{"compound": "Gd2SnI2", "space_group": "P-3m1", "system": "temp. 300 K", "method": "r²SCAN+rVV10", "lattice thermal conductivity within one 100 nm grain (a) [W/(m K)]": 3.5, "lattice thermal conductivity within one 100 nm grain (b) [W/(m K)]": 3.5, "lattice thermal conductivity within one 100 nm grain (c) [W/(m K)]": 0.41}
{"compound": "Mn3SnO8", "space_group": "P63mc", "system": "at 300 K", "method": "r²SCAN+U", "frequency below which heat is carried in 100 nm grains (50%) [cm-1]": 104, "frequency below which heat is carried in 100 nm grains (90%) [cm-1]": 274}